Simulation summary

Within PBEsol+SOC, CdMgTe2 in No. 115 is found to have a calculated energy band gap of 1.12 eV. CNTaV in No. 25 (superlattice, 2/2 stacking) was studied in DFT (PBEsol), where its calculated energy band gap equals 0.00 eV. A sheet of InGaTe2 (two layers, parallel, Te over Te) was studied in vdW-DF-cx, where its calculated energy band gap equals 1.19 eV. A 2D sheet of boron phosphide (bilayer, 180° twist, B above a hollow site) was studied in HSE06 hybrid DFT, where its calculated energy band gap equals 0.88 eV.